Calculated properties

| Crystal | Symmetry | Case | Method | Remark | Result | experimental value |
|---|---|---|---|---|---|---|
| rhombohedral Ba2 Fe1 Li1 | R3m | - | PBEsol | not the ground state | formation energy 0.50 eV atom⁻¹ | - |
| monoclinic Cd1 S1 | C2 | - | HSEsol | - | computed band gap 1.47 eV | Cd1 S1 (phase not stated): band gap = 2.42 eV (direct, bulk) |
| tetragonal Al1 Cu1 Te2 | I-42d | -2.4% biaxial strain parallel to (001) | PBEsol | - | strain energy E<sub>s</sub> 7.208 meV atom⁻¹; average in-plane stress (tensile positive) -1.836 GPa | - |
| B20 RuGe | P213 | +0.75% biaxial strain in the (111) plane | PBEsol | - | lowest zone-center optical phonon frequency (negative if imaginary) 117.3 1/cm; average lattice thermal conductivity at 300 K 7.670 W/(m·K); 300 K lattice thermal conductivity (LTC) transverse to the c axis 7.550 W/(m·K); lattice thermal conductivity κ<sub>L</sub> along c at 300 K 7.911 W/(m·K); mean κ<sub>lat</sub> of the monoisotopic crystal at T = 300 K 7.927 W/(m·K) | - |
| monoclinic Al4 As1 In2 N5 | Cm | - | PBEsol | - | DOS within ~0.4 eV of E<sub>F</sub> 0.050 states/eV per atom; Voigt–Reuss–Hill shear modulus 61.03 GPa; Hill-averaged Young's modulus 160.2 GPa; maximum zone-centre phonon frequency ω<sub>max</sub> of the modelled cell 725.1 1/cm; isotropic Poisson ratio (VRH) 0.313; estimated Vickers hardness (empirical correlation) 9.215 GPa | - |
| tetragonal Ag1 Bi1 Sr1 | I4<sub>1</sub>md | external pressure of 4 GPa | PBEsol | - | DOS within ~0.2 eV of E<sub>F</sub> 0.377 states/eV per atom | - |
| tetragonal Cu1 Hf1 Mo1 Ti1 | P4mm | in the HfTiMoPd lattice | HSE06 | - | lowest zone-center optical phonon frequency (negative if imaginary) 81.70 1/cm | - |
| tetragonal Ca1 N1 Pt1 | P4/mmm | - | PBEsol | - | elastic constant C<sub>13</sub> 57.95 GPa; elastic constant C<sub>33</sub> 642.1 GPa; elastic constant C<sub>44</sub> 31.85 GPa; direction-averaged ω<sub>p</sub> 5.658 eV; in-plane Drude plasma frequency 1.992 eV; c-axis Drude plasma frequency 9.386 eV | - |